DFT results

[PBEsol] LuScTa2O8 [P2], neutral Lu-on-Ta antisite (site 1 of 2), 24-atom cell: mean radial displacement of the defect's first coordination shell (positive outward) = 0.154 Å, max. displacement of host atoms = 0.233 Å
[r2SCAN] BaCd2P2 [#164], neutral Ba monovacancy (VBa), 30-atom cell: mean radial displacement of the defect's first coordination shell (positive outward) = 0.066 Å, max. displacement of host atoms = 0.090 Å
[PBE+D3(BJ)] rock-salt BaS [#225]: computed band gap Eg = 2.3 eV; vs lab value: band gap = 3.78 eV
[r2SCAN] Ge3Si12P [P1], far pair: lattice constant a = 7.761 Å, b lattice parameter = 7.736 Å, unit cell dimension c = 12.70 Å, d_min(P–P) = 4.444 Å
[PBEsol] GaAl4, thin (001)-oriented layer, about 12 Å thick ({311} on the underlying cubic axes), with Zn for the outermost Al (remark: doubtful): electronic density of states near the Fermi level (within about 0.2 eV) = 0.414 states/eV per atom
[PBEsol] GeSi2N4 [#6], S dopant on a N site (SN) (site 2 of 8), 1 in 16 (remark: doubtful): substitutional energy = 3.3 eV
[PET-OMat-S+D3(BJ) (machine-learned potential)] AsI3 [#162], isolated sheet, 4 layers: cleavage energy Ecl = 0.2 J/m^2
[PBEsol] GeAsSe, neutral Ge monovacancy (VGe) (site 2 of 2) in a sheet, 24-atom cell: electron affinity (EA) = 4.4 eV
[PBEsol] GaInO3 [#146]: computed largest Eg near the Fermi energy = 1.623 eV, computed energy separation between the highest filled and lowest empty states = 1.623 eV; vs lab value: GaInO3 (β-Ga2O3 type, C2/m): band gap = 3.3 eV (approximate)
[PBE] NbSiAs [P4/nmm], (100) surface, 5.3 Å film: E_vac − EF = 4.5 eV
[PBE] GeS, isolated sheet: ionisation energy = 4.4 eV
[PBEsol] Pb3CdTe4 [#12], (100) face, 7.3 Å film: ionisation energy = 4.2 eV